Simulation summary

Task: estimate the DD-r²SCAN result for substitutional Y in Si (silicon) (total magnetization (μB): 1 for q = 0, 0 for q = -1) (remark: from an extrapolated curve; such barriers missed their lab check, and real ones can be far lower).
Answer: classical thermal barrier for electron capture from the 1D configuration-coordinate model, starting charge state 0 0.50 eV